Al3InP4 (space group P-43m), substitutional Rh on the In site (RhIn), an ordered alloy
functional: DFT (r2SCAN)
d_min(Rh–P), q = -2: 2.34 Å
Rh displacement from the ideal lattice site, charge state -2: 0.15 Å